| compound | symmetry | system | method | result |
|---|---|---|---|---|
| NiSO4 (nickel(II) sulfate) | Cmcm | - | HSE06 | HSE06 bulk modulus 87 GPa; shear modulus calculated with the HSE06 hybrid functional 56 GPa; HSE06 Young's modulus 137 GPa |
| Ba3Fe2O6 | Cmce | - | r2SCAN+U | magnetization M 0.00 μB per atom |
| Mn6CoRu | P4/mmm | - | r²SCAN | B0 113 GPa |
| FeAl2Si2 | C2/m | - | r²SCAN | B0 120 GPa |
| inverse spinel Mg2SnO4 | Imma | - | r²SCAN | B0 147 GPa |
| LiFe3Ni12 | Im-3m | (110)-oriented surface | r²SCAN | surface energy γ 2.35 J/m2 |
| Li2MgSnS4 | I-4 | - | r²SCAN | E_f -1.22 eV/atom |
| FeIr3 | Pm-3m | (211) surface | r²SCAN | surface energy γ 2.71 J/m2 |